Simulation summary

With PBE0-D3(BJ)//ωB97X-D3(BJ), we obtain for the gas-phase dissociation ScHEt2 → ScHEt + C2H5 (remark: not checked against measurements) a dissociation energy at 0 K of 2.76 eV.
With PBE0-D3(BJ)//ωB97X-D3(BJ), we obtain for the reaction CH2(SiH3)2(g) → CH2SiH3(g) + SiH3(g) (parent molecule: 1,3-disilapropane) (remark: not checked against measurements) a dissociation energy at 0 K of 3.59 eV.
With B2GP-PLYP-D3(BJ)//ωB97X-D3(BJ), we obtain for the MoS + S channel of gas-phase MoS2 dissociation (remark: not checked against measurements; spin-contaminated) a dissociation energy at 0 K of 5.01 eV.
With r²SCAN-D4//ωB97X-D3(BJ), we obtain for the gas-phase dissociation BOI → BI + O (remark: not checked against measurements) a dissociation energy at 0 K of 8.63 eV.
With ωB97M-V//ωB97X-D3(BJ), we obtain for the CH3CF + F channel of gas-phase CH3CF2 dissociation (parent molecule: 1,1-difluoroethyl radical) (remark: not checked against measurements) a dissociation energy at 0 K of 4.57 eV.
Calculations on the gas-phase dissociation MoO2Cl2(AsH3) → MoO2Cl(AsH3) + Cl with ωB97M-V//ωB97X-D3(BJ) (remark: not checked against measurements) yield a dissociation energy at 0 K of 3.26 eV.
With PBE0-D3(BJ)//ωB97X-D3(BJ), we obtain for the reaction PS(g) → P(g) + S(g) (remark: not checked against measurements) a dissociation energy at 0 K of 4.49 eV.
Calculations on the gas-phase dissociation MoCl4(NEtMe) → MoCl3(NEtMe) + Cl with PBE0-D3(BJ)//ωB97X-D3(BJ) (remark: not checked against measurements) yield a dissociation energy at 0 K of 2.34 eV.